Computed values

Formula  Symmetry  System  Functional  Remark  CBM effective mass [m_e]
Tl₂O (thallium(I) oxide)  No. 166  -  PBEsol+D3(BJ)  doubtful: the gap is so narrow that the bands may be inverted  0.13
SrCaSn2O6  I-42m  -  DFT (PBEsol)  -  0.30
ordered BaI₀.₂₅Cl₁.₇₅  No. 6  -  DFT-LDA  -  0.60
ordered Hf₀.₇₅Zr₀.₂₅SSe  No. 6  sheet, 2 layers  PBE+D3(BJ)  -  0.36
PS₃Sn  No. 148  sheet, 2 layers  rev-vdW-DF2  -  0.73
Al₂As₂GaSb  No. 22  -  DFT (PBE)  -  0.06
ordered Zn₀.₃₇₅Hg₀.₁₂₅Cd₀.₅Te  No. 5  -  DFT (PBEsol)  -  0.05
SSeW  No. 160  sheet, 1 layer  DFT-LDA  -  0.37
ordered In₀.₅Ga₀.₅Se  No. 160  -  revPBE+D3(BJ)  -  0.08
Al₃As₃Ga₃P₂Sb  No. 157  -  DFT (PBEsol)  -  0.12
α-GaPO4  P3121  -  r2SCAN meta-GGA  -  0.50
ordered AlSb₀.₅As₀.₅  No. 26  -  PW91  -  0.14
BiSbTe₃  No. 12  -  r2SCAN+D3(BJ)  -  0.12
S₅SeSn₃  No. 146  -  PBE+D3(BJ)  -  0.36
Al₄BiLa₃O₁₂  No. 229  -  r2SCAN meta-GGA  -  1.18
LaSc2BiO6  Pmm2  -  DFT (PBEsol)  doubtful  1.13
CdMoO₆Te  No. 113  sheet, 2 layers  PBE+D3(BJ)  -  1.11
SnSi2Ge2  Cm  -  DFT-LDA  doubtful: the gap is so narrow that the bands may be inverted  0.23
Bi₈O₈SeTe₃  No. 12  -  r2SCAN+D4  -  0.16
ordered WSe₁.₅S₀.₅  No. 8  sheet, 1 layer  PBE+D3(BJ)  doubtful  0.48
Bi₂Te₄Zn  No. 166  sheet, 1 layer  rev-vdW-DF2  -  0.22
3R-MoS2  R3m  sheet, 3 layers  DFT (PBEsol)  -  0.76
GaVC2  R3m  -  DFT (PBEsol)  -  0.63
ordered W₀.₅Mo₀.₅O₃  No. 31  -  DFT (PBE)  -  0.76